rev-vdW-DF2 on r2SCAN+rVV10 geometries run on InGaZnO4 in the amorphous state, one He atom, energetically preferred site in one glass model, centered 2.27 Å from the nearest atom of the unperturbed network, closest approach He–Ga at 2.31 Å (remark: not checked against measurements; a learned potential made the glass) finished: binding energy of the dissolved species in the host (free gas as zero, negative if bound) = 0.26 eV
HSE06-D3(BJ)//r2SCAN+rVV10 with a ωB97M-V cluster correction run on H-covered silicon (001) surface with 2×1 periodicity, apart from the reaction site, containing one Ge atom in the nearest like top-layer site not bonded to the reaction site, reaction Cl* + H* → HCl(g) (recombinative desorption) at the two atoms of one dimer (Si-Cl and Si-H), 2.36 nm² supercell (remark: r2SCAN+rVV10 missed its lab check on barriers; a lower path may exist; no saddle was found) finished: activation energy barrier (Ea) = 3.12 eV
ωB97M-V//ωB97X-D3(BJ) run on gaseous GaH2(SiMe3), name: dihydrido(trimethylsilyl)gallium finished: Si 3p component of the MO emptied upon vertical ionization = 30 %, Ga 4p component of the MO emptied upon vertical ionization = 26 %, H 1s component of the MO emptied upon vertical ionization = 22 %, C 2p component of the MO emptied upon vertical ionization = 12 %, fraction of the vertically ionized orbital outside the occupied free-atom shells = 5 %, √⟨r²⟩ of the orbital emptied upon vertical ionization = 2.1 Å
RPBE on rescaled r2SCAN geometries run on MoSi2 in I4/mmm, freestanding (110) thin film (t = 0.68 nm), slab of 3 atomic layers, ordered O adlayer (5.6 atoms/nm²) on the top surface finished: electronic density of states D(EF) per atom of the conducting material = 0.425 states/(eV atom)
PBEsol ΔSCF on r2SCAN+rVV10 geometries run on clean C54-TiSi2(001) slab, F atom (bonded to Ti of the surface; one of 2 alike) of reacted NF3 (split into N (on Si and Ti), F (on Si) and 2 × F (on Ti)), adsorbate coverage of 0.64 per nm² (remark: not checked against measurements; the thin slab distorts; the surface is metastable, as it has a lower form; other products may be lower) finished: ΔBE(F 1s) vs. F bonded to N in NF3(g) (adsorbate-free surface work function Φ added) = -7.18 eV
HSE06 on r2SCAN geometries run on amorphous mixed oxide of indium, gallium and zinc in the atomic proportions 2:1:1, Zn atom (bonded to 4 O; 3.43 Å from the defect) at an O vacancy holding one H (charge -1; as H on metal; the missing O was bonded to 3 In and 1 Zn; nearest metals Zn at 1.8 Å, In at 2.2 Å, In at 2.7 Å, In at 2.8 Å and In at 3.4 Å) (remark: such values missed their lab check; a learned potential made the glass; it may ionize in a larger cell; metals trap two of the electrons, and in HSE06 such forms are almost never as stable as charge +1) finished: C_Q(⁶⁷Zn) = 25.4 MHz
DFT (PBEsol) run on wurtzite ZnO doped with 66.7% Mg on the cation sites, (0001) film, εxx = εyy = -3%, single SQS cell (Mg32Zn16O48) (remark: not checked against measurements) finished: static k value perpendicular to the c-axis at fixed strain = 6.45, clamped static relative permittivity along the c axis = 7.16
LAK on r2SCAN geometries run on amorphous Ga-Zn oxide (Ga:Zn = 1:5), O atom (bonded to 1 Ga and 2 Zn; 3.12 Å from the defect) at interstitial H (charge -1; as a hydroxyl; nearest metals Zn at 2.5 Å, Zn at 2.6 Å, Zn at 2.7 Å, Zn at 3.0 Å and Zn at 3.0 Å) (remark: such values missed their lab check; a learned potential made the glass; it may ionize in a larger cell; metals trap two of the electrons, and in HSE06 such forms are almost never as stable as charge +1) finished: ¹⁷O NMR quadrupolar coupling parameter C_Q = 3.65 MHz
transition-state theory on rev-vdW-DF2//r2SCAN+rVV10 run on bare Mo(110), reaction MeSO3H → O3SMe* + H* (by O-H scission; MeSO3H = methanesulfonic acid), 1.12 nm² cell, gas at 10 Pa (remark: this method missed its lab check on sticking probabilities; a lower, reacted state exists; an upper limit; no saddle was found) finished: log10 γ (γ = reaction probability per collision) at 250 °C = 0.0
rev-vdW-DF2//r2SCAN+rVV10 run on OH adsorbed on 4H-SiC(0001), with one OH on each top Si atom, molecular adsorption, coverage 1.02 nm⁻² (remark: not checked against measurements; a self-trapped state could be lower; the gap nearly closes, so it's sensitive to the cell and method; an idealized termination; at best metastable, as a reacted form is lower in r2SCAN+rVV10) finished: energy of adsorption, negative when adsorption is favorable = -0.89 eV
optB88-vdW//rev-vdW-DF2 run on CH2C(CH)CH2/RhAl(110) with mixed Al/Rh termination (remark: the same calculation in rev-vdW-DF2 missed its lab check) finished: formation energy with CH4(g) and H2(g) as reference states = 4.47 eV
rev-vdW-DF2 run on reaction Al(CH3)2ClF* + IrF5* → Ir(CH3)F5* + Al(CH3)ClF* on the Al/Ir-terminated IrAl(110) surface (remark: this method puts whole depositions too far uphill) finished: energy of reaction with all species adsorbed separately = 0.61 eV
RPBE run on single Ru adatom on S-covered Ir(111) (θ_S = 0.25 ML) (remark: the same calculation in r2SCAN+rVV10 missed its lab check on metal adatoms; functionals disagree on its spin; the added element's arrangement is assumed) finished: E_ads (vs. isolated atom, negative = bound) = -4.084 eV
r2SCAN+rVV10 run on β-phase Si3N4 (0001) surface with areal densities of 6.0 NH2/nm² and 6.0 NH/nm², band of the symmetric N-H stretch of hydrogen-bonded NH2 bonded to Hf and Si (one mode per cell) at the reacting site before the step N-HfCl3* + NH3 → N-HfCl2(NH2)* + HCl (earlier: HfCl4 binds at N-H and loses Cl as HCl), 1.5 nm² surface cell (remark: such values missed their lab check in r2SCAN+rVV10) finished: harmonic normal-mode frequency = 3379 1/cm, harmonic frequency ω of the deuterated analog (D for H) = 2446 1/cm
optB88-vdW on rev-vdW-DF2 geometries run on pristine α-Al2O3(0001), ordered monolayer of the amine C10H6F17N (R-NH2 → RNH2*, R = 1H,1H,2H,2H-perfluorodecyl), surface density 2.56 molecules per nm², 1 in each cell (remark: not checked against measurements) finished: ΔE_rxn per molecule (vs uncoated surface + gas, negative if favourable) = -3.00 eV
HSE06 ΔSCF on r2SCAN geometries run on baddeleyite (ZrO2), F_O-Ge_Zr associate, charge +1, on the O site with 3 Zr at 2.05 to 2.16 Å, atom: Zr with 6 O at 2.04 to 2.25 Å and 1 F at 2.20 Å, 2.2 Å from the defect (remark: such values missed their lab check, which had only other elements) finished: ΔBE(Zr 3d) vs. defect-free bulk = 0.44 eV